a bilayer of PtSSe (S-Pt-Se from the bottom) on PtS2 in AbC BaC stacking, sites lettered from the bottom, anions in capitals, strained to a common lattice | rev-vdW-DF2 (remark: not checked against measurements) | potential step (top vacuum minus bottom vacuum): 587.1 mV | wavenumber of the rigid-layer shear mode: 19.8 cm⁻¹ | interlayer breathing mode frequency in the rigid-layer approximation: 30.3 cm⁻¹